First-principles data

[r2SCAN meta-GGA] trimanganese carbide (Mn3C) in Pnma, no. 62 (remark: without LO-TO splitting): highest-frequency Γ mode without LO–TO splitting = 579 1/cm
[HSE06 + spin-orbit coupling] Nb2NiSe2S4 in C2/m, no. 12, n-type carriers: peak τ-scaled power factor σS²/τ at room temperature = 0.17 ×10¹⁰ W/(m K² s), peak τ-scaled power factor σS²/τ at 600 K = 0.24 ×10¹⁰ W/(m K² s), peak τ-scaled power factor σS²/τ at 900 K = 0.44 ×10¹⁰ W/(m K² s)
[HSE06 + spin-orbit coupling] silver thioarsenate (Ag3AsS4) in Pmn2_1, no. 31, hole carriers: thermopower at 600 K for a doping level of 1e+18 cm⁻³ = 674 μV/K, thermopower at 600 K for a doping level of 1e+19 cm⁻³ = 476 μV/K, thermopower at 600 K for a doping level of 1e+20 cm⁻³ = 286 μV/K, thermopower at 600 K for a doping level of 1e+21 cm⁻³ = 127 μV/K
[r2SCAN meta-GGA] Cu6GaO8 in Fm-3m, no. 225: total magnetic moment per atom = 0.1 μB per atom